- gas-phase oxidative addition Ru(CH3)Cp(CO) + CH3OH → RuH(CH3O)(CH3)Cp(CO): ωB97X-D3(BJ) (remark: the path may end in a higher isomer of the product) oxygen–hydrogen distance across the broken bond in the product 3.29 angstrom, product Mayer bond order for the broken oxygen–hydrogen bond 0.00, length of the newly formed Ru–O bond in the product 2.03 angstrom, Mayer bond order of the new Ru-O bond in the product 0.74, length of the newly formed Ru–H bond in the product 1.56 angstrom, Mayer bond order of the new Ru-H bond in the product 0.77